First-principles data

DFT (r2SCAN) run on CoRe₃ (space group P6₃/mmc), (0001) facet finished: vacuum work function = 5.25 eV
RPBE run on In₃ZnCa₄ (space group P4/mmm), (110) facet finished: energy of hydrogen adsorption with the revised Perdew–Burke–Ernzerhof (RPBE) functional = -0.32 eV
DFT (r2SCAN) run on β-MoB (space group Cmcm) finished: net spin moment = 0.00 μ_B/atom
DFT (r2SCAN) run on Ga₂Fe₃Mn₄ (space group P1̄), (011) facet finished: E_surf = 1.64 J/m²
rev-vdW-DF2 run on Mo₁₆TiZr₇O₆₄ (space group C2/m) finished: formation energy per atom = -2.45 eV/atom
DFT (r2SCAN) run on GaCu₈ (space group I4/mmm) finished: average volume per atom = 11.8 Å^3/atom
DFT (r2SCAN) run on Ag3B5O9 (space group P212121) finished: bulk elastic modulus = 81 GPa
DFT (r2SCAN) run on Zn₁₅HgGe₁₆O₄₈ (space group R3), (0001) facet finished: E_surf = 0.55 J/m²
DFT (r2SCAN) run on AlB2-type TiB₂ (space group P6/mmm), dilute-limit Pt incorporation finished: solution energy of Pt relative to its pure element = 2.75 eV, dissolution energy of platinum at saturation = 3.18 eV, relaxation volume of the Pt solute = 3.2 Å^3
RPBE run on Zn₁₅Mg₂Sm₂ (space group R3̄m), (0001) facet (remark: relaxed again to a volume 8% larger than its try's) finished: energy of nitrogen adsorption with the revised Perdew–Burke–Ernzerhof (RPBE) functional = -0.55 eV
DFT (r2SCAN) run on AuNb (space group P4/nmm), (101) facet finished: E_surf = 1.81 J/m²
DFT (r2SCAN) run on V₈Zn₁₆Bi₇YO₄₈ (space group P1) finished: formation energy per atom = -2.00 eV/atom
hybrid DFT (HSE06) run on beta-VTl₃O₄ finished: average volume per atom = 20.7 Å^3/atom
r2SCAN+rVV10 run on In₃BiTe₂ (space group P3m1) finished: density = 6.12 g/cm^3, energy above the convex hull of competing phases = 48 meV/atom, cohesion energy = 2.84 eV/atom, density of states at the Fermi level = 0.01 per eV per atom
r2SCAN, from the Fermi surface run on Al₈Mn₄Tm (space group I4/mmm) finished: ⟨ħω_p⟩ = 2.61 eV
DFT (r2SCAN) run on ZrHf₂N₂ (space group R3̄m), point defect Bᵢ finished: excess volume of the cell with one added B atom over the pristine cell = 5.1 Å^3, change in the cell's net magnetic moment due to a single boron interstitial = 0.00 μ_B